1. layered perovskite O4RuSr2 (001): DFT-r2SCAN (remark: on (001), next to O and Sr) energy barrier for dissociating gaseous H2 on the surface (r²SCAN) 0.1 eV, DFT-r2SCAN reaction barrier for H2 dissociation from the adsorbed molecular precursor 0.27 eV, r2SCAN saddle-point energy for H2 dissociation 0.10 eV, r2SCAN dissociative adsorption energy of H2 (adjacent fragments) 0.08 eV
2. Pd5Tl (C2/m): DFT-r2SCAN net magnetization 0.00 μB per atom
3. C8Sc3Zr6 (P1): DFT (LDA) net magnetization 0.00 μB per atom
4. AuC3Nb4 (P63/mmc): DFT-r2SCAN net magnetization 0.00 μB per atom
5. BiCe2O6 (I4/mmm): r2SCAN+rVV10 bulk modulus 181 GPa
6. HK4O5P (P213): DFT-HSE06 computed band gap 5.08 eV
7. NiO6WY (Pna21): r2SCAN+U density ρ 7.00 g/cm3, decomposition energy ΔEd (compound minus competing phases) 53 meV per atom
8. chalcopyrite MgSiP2 (I-42d), (102) surface: DFT-r2SCAN surface energy σ 0.91 J m-2
9. CaMg2As2 (P-3m1): DFT-r2SCAN net magnetization 0.00 μB per atom
10. MoSiTb (Pmmn): DFT-r2SCAN (remark: 4f moments left out; the magnetic order is undecided) maximum local moment m_max 0.16 μB, volume magnetization μ0M 0.10 T, absolute DOS spin polarization at EF 26 %
11. BeCO3 (R-3c): DFT-r2SCAN E_f -1.79 eV/atom; vs experiment: BeCO3 (phase not stated): formation enthalpy -1025.1 kJ/mol (298.15 K)
12. apatite-type Ca5HO13V3 (P63): r2SCAN+U density ρ 3.22 g/cm3; vs experiment: Ca5HO13V3 (apatite, P63/m): density 3.204 g/cm³ (X-ray density, from lattice parameters)
13. B3NPbScYZr (P-6m2): DFT-PBEsol bulk modulus 130 GPa
14. As2Ba4Te (301) (I-42d): DFT-r2SCAN surface energy σ 0.58 J m-2
15. C8GeSi7 (P3m1), C-site B: the study of a defect (r2SCAN+rVV10, along one configuration coordinate) width of the acceptor-related luminescence band at room temperature 0.33 eV, Huang-Rhys factor of the defect 2.8
16. Ag3GeTe4 (I-42m): r2SCAN+rVV10 bulk modulus 49 GPa
17. Ta7S (P4/nmm): r2SCAN+D4 bulk modulus 120 GPa
18. NiO14Re2WZn2 (P-31c): r2SCAN+rVV10 modulus of elasticity in shear 35 GPa, Young's modulus (Y) 89 GPa
19. BiHf3N2 (P63/mmc): DFT-r2SCAN modulus of elasticity in shear 55 GPa, Young's modulus (Y) 148 GPa
20. AsSe2Ti2 (R-3m): DFT-r2SCAN density ρ 5.25 g/cm3, decomposition energy ΔEd (compound minus competing phases) 28 meV per atom, E_coh 4.63 eV/atom, density of states at the Fermi level 0.51 per eV per atom
21. AlAu2InS4 (105) (I-42m): r2SCAN+rVV10 surface energy σ 0.26 J m-2
22. GdO4Rb2Sc (Pbcm): DFT-r2SCAN bulk modulus 93 GPa
23. Al2GeMnN4 (110) (Pmn21): DFT-r2SCAN surface energy σ 1.93 J m-2
24. AgBr6Cl5Ga6 (P1): r2SCAN, without spin-orbit coupling, at 300 K conduction-band density of states effective mass 0.75 m₀, hole density-of-states effective mass 1.46 m₀
25. Ca2PdAu (Amm2): DFT-r2SCAN E_f -0.79 eV/atom
26. Ga3Ge6Hf6SiTe2 (Imm2): r2SCAN+rVV10 bulk modulus 97 GPa
27. V5B6 (Cmmm), (101) surface: DFT-r2SCAN surface energy σ 3.38 J m-2
28. HfIr6Ti (Fm-3m): DFT-r2SCAN mean atomic volume 14.8 Å³/atom
29. Cd2InGaGe2N6 (P1): DD-r2SCANH with spin-orbit coupling DD-r²SCANH Eg(min. direct) − Eg(fundamental) 0.00 eV
30. Ca3Hf6N8 (0001) (P-3m1): DFT-PBEsol work function Φ 3.83 eV
31. BrO47Ru11Tc (P1), gap: HSE06, wavelength: 589, thickness: 500: an independent-particle absorption spectrum (r2SCAN, shifted to HSE06's gap) computed absorption onset relative to the band gap 0.08 eV, refractive index at a wavelength of 589 nm 2.47, double refraction for 589 nm light 0.025
32. Cl3Zr (P63/mcm): r2SCAN+D3 modulus of elasticity in shear 11 GPa, Young's modulus (Y) 26 GPa